DFT results

The reaction La-O + NH3 → La-NH2 + H-O of one molecule with one La-O bond in La$_{2}$Si$_{2}$O$_{7}$ glass (at one 2.68 Å bond picked as typical, with the attacked La bonded to 7 O, and the leaving O to 1 Si and 3 La at angles of 88°, 102° and 105° to the bond) was studied in PBE0-D3(BJ) on r2SCAN+rVV10 geometries (remark: barely checked against measurements; a learned potential made the glass; other bonds change too; probably about 0.2 eV too low, to judge by coupled cluster on molecules; the search is unsure in glasses with a metal; includes a lasting rearrangement of the glass; a higher saddle may lie on the way), where its transition-state energy relative to the gas-phase molecule and pristine glass equals 1.76 eV.
Within PBE0-D3(BJ)/SMD//B3LYP-D4, the aqueous cleavage of the Si-O bond of Si(OSiH3)2(OH)-OSiH3 (a cluster model of SiO2) by H3PO4 with H3O⁺ (3 further explicit waters, etchant at 1 mol/L, its parts already together, associative path) (remark: this method missed its lab check) is found to have a ΔG$_{RC}$ relative to isolated reactants (T = 25 °C) of 29.6 kJ/mol, a Gibbs free energy of the first transition state (Si-O bond formation) relative to the separated reactants at 25 °C of 64.3 kJ/mol, a ΔG of the first intermediate (adduct) vs. separated reactants at 25 °C of 55.4 kJ/mol, a G(TS2) − G(separated reactants) for H transfer at 25 °C of 77.1 kJ/mol, a Gibbs energy ΔG of the 2nd intermediate (addition complex) relative to the infinitely separated reactants at 25 °C of 74.6 kJ/mol and a G(INT3, adduct) − G(separated reactants) at 25 °C of 72.3 kJ/mol.
Within r2SCAN-D4//ωB97X-D3(BJ), the abstraction reaction Al(CH$_{3}$)$_{3}$ + CF$_{3}$ → Al(CH$_{2}$)(CH$_{3}$)$_{2}$ + CHF$_{3}$ in the gas phase is found to have an enthalpy change from reactants to products at 298 K of -26.4 kJ/mol.
Mo substituting for Si at the (113) twin boundary in C54 TiSi2 (1.4 solute atoms per nm², with a the shortest axis and c the longest) was studied in r2SCAN meta-GGA (remark: not checked against measurements), where its segregation energy relative to the equivalent site in bulk TiSi$_{2}$ (negative if bound), most stable site equals -1.92 eV.
An ordered monolayer of the alkyne C10H18 (R-C≡CH → RCC* + ½ H2, R = octyl) on clean Pt(111) single-crystal surface (4.28 molecules per nm², 2 per cell) was studied in optB88-vdW on rev-vdW-DF2 geometries (remark: not checked against measurements), where its monolayer formation energy per molecule from the uncoated substrate and the vapor (negative values favorable) equals -1.86 eV.
Ru on the Cd site (Ru$_{Cd}$) in CdMg$_{3}$Te$_{4}$ (P$\bar{4}$3m) (an ordered alloy) was studied in r2SCAN+rVV10 with HSE06 band edges (remark: such peaks were too low in GaN), where its vertical emission energy for radiative hole capture by the -1 state equals 1.68 eV.
Within r2SCAN+rVV10//rev-vdW-DF2, the reaction ZrCpCl3* + AlI2* → ZrCpCl2* + AlClI2* on Al-terminated D023-ZrAl3(110) (remark: the same calculation in rev-vdW-DF2 missed its lab check) is found to have an activation barrier with respect to the separately adsorbed reactants of 0.26 eV.
Within HSE06 on r2SCAN geometries, heavily cadmium-doped AlAs (F-43m, 1.4×10²¹ dopant atoms/cm³ on 6.25% of the aluminum sites) (periodic array of neutral dopants, at the undoped r2SCAN lattice, no spin-orbit coupling) (remark: not checked against measurements) is found to have a rigid-band E$_{V}$ − E$_{F}$ of the undoped host at the same hole density of 0.238 eV and a DOS at the Fermi level in the rigid-band approximation (undoped host, same hole density) of 8.6e+21 per eV per cm³.
A surface N atom (bonded to 2 H and Ga, and to Ga of the adsorbate; donating 2 H bonds to N; level with the adsorbate-free surface's top heavy atom) beside the adsorbed product of the step N-GaMe2* + NH3 → N-GaMe(NH2)* + CH4 (earlier: GaMe3 binds at N-H and loses Me as CH4) on (10$\bar{1}$0)-oriented GaN whose outermost Ga atoms each carry one NH$_{2}$ and whose outermost N atoms each carry one H (coverage 1.01 per nm²) was studied in HSE06 ΔSCF on r2SCAN+rVV10 geometries (remark: its lab check passed, but had no case like this; the product may have lower forms), where its BE(N 1s) relative to E$_{vac}$ of the surface prior to adsorption (single-line experimental calibration) equals 402.69 eV and its N 1s core-level shift with respect to the substrate line equals 1.50 eV.
wurtzite AlN co-doped with In (8.33% of cation sites) and Gd (8.33% of cation sites) (stress-free, one quasi-random Al40In4Gd4N48 cell, uniform polarization reversal through the layered hexagonal structure) was studied in r2SCAN meta-GGA (remark: the same calculation in r2SCAN+rVV10 missed its lab check; real films switch at far lower fields), where its intrinsic coercive field from the maximum slope of the switching path, forward equals 33.2 MV/cm and its intrinsic E$_{c}$ from the steepest slope of the path (backward) equals 32.4 MV/cm.
Ga-substituted polar orthorhombic ZrO$_{2}$ with Ga on 6.25% of cation sites and 1.56% of the O sites vacant to compensate it ((111) film at 0% biaxial strain, one quasi-random Zr30Ga2O63 cell, uniform polarization reversal with oxygen crossing the cation planes, through Pbcm) was studied in r2SCAN meta-GGA (remark: the same calculation in r2SCAN+rVV10 missed its lab check; real films switch at far lower fields), where its intrinsic coercive field from the maximum slope of the switching path, forward equals 15.3 MV/cm and its intrinsic E$_{c}$ from the steepest slope of the path (backward) equals 14.0 MV/cm.
N on O's site next to N on O's site in Cu2O (Pn-3m) (in its lowest form at each charge) was studied in HSE06 hybrid DFT (remark: the spin is unsure; the supercell may bias an open shell's anisotropy; not checked against measurements), where its minimum dE_f/dε over defect orientations for biaxial tensile strain in the (001) plane, charge state 0 equals -14 meV/%, its upper bound over defect orientations of the formation energy change per unit tensile biaxial strain in the (001) plane, defect charge 0 equals 40 meV/%, its dE_f/dε for uniaxial stress ∥ [110] (ε > 0 in tension, q = 0, min. over orientations) equals -7 meV/% and its highest slope of formation energy vs. tensile strain among defect orientations, uniaxial stress along [110], charge 0 equals 14 meV/%.
Within TASK on r2SCAN+rVV10 geometries, 2H-MoTe2 (P63/mmc) with Se on 6.25% of the Te sites (1.6×10²¹ cm⁻³) (bulk layered crystal, periodic array of neutral dopants, at the undoped r2SCAN+rVV10 lattice, no spin-orbit coupling) (remark: not checked against measurements) is found to have a free carriers per dopant in the host bands of 0.00.
Within TASK, V_Al near the a-Al$_{2}$O$_{3}$/a-InGaZnO$_{4}$ interface (1.8 Å into the amorphous Al2O3 from interface 1) (remark: one site in one model; one charge is only metastable; the glass itself may hold the carrier; the same calculation in HSE06 missed its lab check) is found to have a 0/-1 CTL referenced to the VBM of amorphous InGaZnO$_{4}$ of 0.00 eV.
Within HSE06 hybrid DFT, N on Si's site with added H near the interface of SiO2 on Si0.75Ge0.25(001) strained to Si (2.4 Å into the Si0.75Ge0.25 from interface 1) (remark: one site in one model; one charge is only metastable; includes a wider rearrangement of the stack; this method missed its lab check) is found to have an E$_{t}$ − E$_{v}$ (+1/0), Si$_{0.75}$Ge$_{0.25}$ of -0.12 eV and an E$_{t}$ − E$_{v}$ (-1/-2), Si$_{0.75}$Ge$_{0.25}$ of 1.14 eV.
Within r2SCAN meta-GGA, interstitial O near the interface of SiO2 on 4H-SiC(11-20) (1.7 Å into the 4H-SiC from interface 2, bonded to 3 Si at charge +2, bonded to 1 C + 1 Si at charge -2, Fermi level at the VBM of 4H-SiC, against O2 molecules) (remark: one site in one model; not checked against measurements) is found to have a defect formation energy E$_{f}$ for q = 0 of -1.56 eV.